Computed values

Formula, Symmetry, Functional, Result
YNi2Zn, Pmma, r2SCAN, elastic constant (C11) 186 GPa; elastic constant (C12) 68.9 GPa; elastic constant (C13) 50.8 GPa; elastic constant (C22) 198 GPa; elastic constant (C23) 69.6 GPa; elastic constant (C33) 149 GPa
TlBS3, "P2_1/c, monoclinic", r2SCAN, elastic constant (C11) 35.0 GPa; elastic constant (C12) 12.1 GPa; elastic constant (C13) 16.8 GPa; elastic constant (C22) 30.1 GPa; elastic constant (C23) 7.2 GPa; elastic constant (C33) 82.5 GPa
BiNiZr, "Cmcm, orthorhombic", r²SCAN+rVV10, elastic constant (C11) 165 GPa; elastic constant (C12) 18.4 GPa; elastic constant (C13) 74.9 GPa; elastic constant (C22) 62.4 GPa; elastic constant (C23) 20.8 GPa; elastic constant (C33) 113 GPa
Zr4SiN2, "Cmcm, orthorhombic", r2SCAN, elastic constant (C44) 76.2 GPa; elastic constant (C55) 127 GPa; elastic constant (C66) 142 GPa
Mo5Zr, "C2/m, monoclinic", r2SCAN, elastic constant (C11) 381 GPa; elastic constant (C12) 135 GPa; elastic constant (C13) 162 GPa; elastic constant (C22) 416 GPa; elastic constant (C23) 138 GPa; elastic constant (C33) 381 GPa
Sn2AgLaSe4, "P2/m, monoclinic", r²SCAN+rVV10, elastic constant (C46) 11.2 GPa
Sc4SbTe4, "C2/m, monoclinic", r²SCAN+rVV10, elastic constant (C44) 31.1 GPa; elastic constant (C55) 35.2 GPa; elastic constant (C66) 44.2 GPa; elastic constant (C15) -0.9 GPa; elastic constant (C25) -7.1 GPa; elastic constant (C35) 15.8 GPa
Rh2Sc3Y, "Pmc2_1, orthorhombic", r2SCAN, elastic constant (C44) 10.9 GPa; elastic constant (C55) 20.3 GPa; elastic constant (C66) 10.1 GPa
CeLi2Rb2Se4, "C2/m, monoclinic", r²SCAN+rVV10, elastic constant (C46) 1.7 GPa
ZrNbB4, Immm, r2SCAN, elastic constant (C11) 590 GPa; elastic constant (C12) 85.9 GPa; elastic constant (C13) 158 GPa; elastic constant (C22) 598 GPa; elastic constant (C23) 158 GPa; elastic constant (C33) 428 GPa
Zn2Cu3Ni3, "Pmmm, orthorhombic", r2SCAN, elastic constant (C11) 226 GPa; elastic constant (C12) 136 GPa; elastic constant (C13) 162 GPa; elastic constant (C22) 232 GPa; elastic constant (C23) 153 GPa; elastic constant (C33) 208 GPa
La3BO3N2, "Pnma, orthorhombic", r2SCAN, elastic constant (C44) 53.6 GPa; elastic constant (C55) 75.4 GPa; elastic constant (C66) 44.2 GPa